Computed values

Q: What does r2SCAN give for Ag5 Au1 Ti2 [Cmmm] (remark: doubtful: the cell and its end members may not have kept one structure)?
A: The E_mix (ref. TiAu3 and TiAg3, both I4/mmm) is -17.39 meV per atom.